DFT results

## I4/m Nb$_5$Se$_4$ (110) on Fm$\bar{3}$m TiN (100)
r2SCAN+rVV10 results
work of separation: 1.00 J/m²
shortest distance across: 2.30 Å
contact potential: 1.00 eV

## I4/mmm Ba$_2$HfS$_4$ (001) contacted by P6$_3$/mmc C (0001)
r2SCAN+rVV10 with HSE06 band edges results
remark: this method failed a lab check: a barrier's change between two metals on one substrate
electron barrier: 1.19 eV
hole barrier: 0.429 eV

## Ru (0001) on rutile-type SnO$_2$ (110)
r2SCAN+rVV10 results
remark: this method failed a lab check: a work of adhesion's change between two substrates
work of separation: 2.15 J/m²
work of adhesion (at most twice the metal's surface energy): 2.15 J/m²
contact angle: 110 degrees

## Fm$\bar{3}$m PbF$_2$ (110) on top of F$\bar{4}$3m CdS (110)
r2SCAN+rVV10 with HSE06 band edges results
valence offset (film less substrate): -1.57 eV
conduction offset (film less substrate): 1.75 eV

## monoclinic InB$_3$O$_6$ (C2, no. 5)
r²SCAN results
electronic permittivity by r2SCAN: 2.66

## P$\bar{3}$m1 Zr$_5$Te$_6$ (10$\bar{1}$0) on P6$_3$/mmc YCuO$_2$ (10$\bar{1}$0)
r2SCAN+rVV10 results
shortest distance across: 1.97 Å
interface dipole: 1.08 eV

## F$\bar{4}$3m ScPtSb (100) contacted by Pm$\bar{3}$m HfRu (100), coincidence cell 3
r2SCAN+rVV10 with HSE06 band edges results
remark: this method failed a lab check: a barrier's change between two metals on one substrate
electron barrier: 0.830 eV
hole barrier: -0.0531 eV

## P$\bar{6}$m2 MoP (10$\bar{1}$1) on Imm2 Cu$_2$SnTe$_3$ (010)
r2SCAN+rVV10 results
work of separation: 1.76 J/m²
shortest distance across: 2.38 Å
contact potential: -0.240 eV

## hexagonal GaSc$_4$N$_3$ (P6$_3$/mmc, no. 194)
r²SCAN results
net magnetic moment: 0.00 μB/atom

## P6$_3$/mmc Ti (0001) on Pm$\bar{3}$m NbIr$_3$ (100), coincidence cell 3
r2SCAN+rVV10 results
work of separation: 6.58 J/m²
shortest distance across: 2.45 Å
contact potential: -0.392 eV

## P42/nmc HfO2(101) on R-3m RbDyS2(0001)
r2SCAN+rVV10 results
work of separation: 0.210 J/m²
shortest distance across: 3.01 Å
interface dipole: 0.632 eV

## tetragonal Sn$_2$Au$_3$Li$_3$ (P$\bar{4}$m2, no. 115)
r²SCAN results
volume: 17.7 Å³/atom

## P4/nmm ZrS (001) on F$\bar{4}$3m InAs (110)
r2SCAN+rVV10 results
shortest distance across: 2.92 Å
interface dipole: -1.17 eV

## Fm$\bar{3}$m KH (110) contacted by Pm$\bar{3}$m ScPt (110)
r2SCAN+rVV10 with HSE06 band edges results
remark: this method failed a lab check: a barrier's change between two metals on one substrate
electron barrier: 1.26 eV
hole barrier: 3.24 eV

## C2/m As$_2$Te$_3$ (001) on R$\bar{3}$m SmSI (0001)
r2SCAN+rVV10 results
work of separation: 0.209 J/m²
shortest distance across: 3.60 Å
interface dipole: 0.203 eV

## tetragonal CuN$_3$ (I4$_1$/amd, no. 141)
DD-r2SCANH with spin-orbit coupling results
excess of the least direct gap over the band gap by DD-r2SCANH: 0.00 eV

## ZrSeS/WSeS bilayer
r2SCAN+rVV10 results
binding energy: 15.4 meV/Å²
spacing: 3.36 Å
interface dipole: 0.0370 eV

## Pm$\bar{3}$n Nb$_3$Au (100) on P2$_1$/c Pd$_7$Se$_2$ (10$\bar{1}$)
r2SCAN+rVV10 results
work of separation: 3.98 J/m²
shortest distance across: 2.58 Å
contact potential: -1.05 eV

## Pmmn Cu3Sn(001) on P63/mmc ZrNi3(10-10)
r2SCAN+rVV10 results
work of separation: 3.43 J/m²
shortest distance across: 2.60 Å
contact potential: 0.786 eV

## P4/ncc Sr3SiO5(110) on P3221 SiO2(10-10)
r2SCAN+rVV10 results
shortest distance across: 1.58 Å

## I4/mmm WSi$_2$ (001) on Im$\bar{3}$m W (100), coincidence cell 2
r2SCAN+rVV10 results
work of separation: 6.22 J/m²
shortest distance across: 2.64 Å
contact potential: 0.428 eV

## arsenene/In2Se3-tet bilayer
r2SCAN+rVV10 results
binding energy: 11.8 meV/Å²
spacing: 3.62 Å
interface dipole: -0.00465 eV

## BaSnO$_3$/KNbO$_3$ heterojunction on SrHfO$_3$(001)
a dielectric-dependent hybrid with spin–orbit coupling results
remark: this method failed a lab check: barrier for electrons
electron barrier from the first layer into the second: 0.103 eV

## rock-salt TiN
r²SCAN results
formation energy: -1.94 eV/atom
observed: formation enthalpy = -336.6 kJ/mol (face-centred cubic, 298 K)